Calculated properties

Task: estimate the r2SCAN result for B$_2$LuO$_6$Rb$_3$ (#164).
Answer: electron density of states mass 0.56 m_e, effective density of conduction states at 300 K 1e+19 per cm³, distance to the next conduction band 2.27 eV, hole mass 2.5 m_e, hole density of states mass 4.2 m_e and effective density of valence states at 300 K 2.1e+20 per cm³

Task: estimate the r2SCAN result for MoInSn (Fddd).
Answer: mean Bader basin volume (Mo) 18.0 Å³, mean Bader basin volume (In) 21.8 Å³ and mean Bader basin volume (Sn) 23.9 Å³

Q: What does r2SCAN shifted to the HSE06 gap give for CsCdScF6 (Imma)?
A: The onset of direct absorption at 1 per μm is 7.68 eV, the theoretical onset above band gap is 1.05 eV, the onset of direct absorption at 10 per μm is 8.05 eV, the direct absorption at 589 nm is 0.00 per μm and the efficiency of an ideal solar cell 0.5 μm thick by direct absorption is 0.0 %.

Q: What does r2SCAN give for Ir$_3$Sn$_7$ (#229)?
A: The permittivity at 633 nm (ε1) is 20 and the permittivity at 633 nm (ε2) is 19.

Task: estimate the r2SCAN result for Mn$_8$Nb$_3$Si (#156).
Answer: states at the Fermi level 0.75 per eV per atom

Task: estimate the r2SCAN result for ordered Zr$_{0.5}$Ti$_{0.5}$N (#123).
Answer: permittivity at 633 nm (ε1) -9.5 and permittivity at 633 nm (ε2) 2.0

Task: estimate the r2SCAN+U result for CeO$_6$SbTi (#149).
Answer: magnetisation 0.096 T

Q: What does r2SCAN give for the 119Sn Mössbauer spectrum of Ti4InSn (C2/m)?
A: The isomer shift against CaSnO3 or SnO2 (Sn) is 1.66 mm/s, the quadrupole splitting (Sn) is -1.07 mm/s, the field gradient Vzz (Sn) is 12.9 ×10²¹ V/m² and the field gradient's asymmetry (Sn) is 0.07.

Task: estimate the r2SCAN+rVV10 result for S$_5$SeSn$_6$ (#12).
Answer: mean Bader charge (Sn) 1.03 e, mean Bader charge (Se) -0.92 e and mean Bader charge (S) -1.05 e

Q: What does r2SCAN give for AsRh$_2$SnSr (#129)?
A: The mean Bader charge (Sr) is 1.40 e, the mean Bader charge (Rh) is -0.67 e, the mean Bader charge (Sn) is 0.28 e and the mean Bader charge (As) is -0.34 e.

Task: estimate the r2SCAN result for CCaSnY$_2$ (#123).
Answer: volume 24 Å³ per atom

Q: What does r2SCAN give for NiPt2 (Cmcm)?
A: The log moment slope with log volume is 0.81 and the hydrostatic bulk modulus is 241 GPa.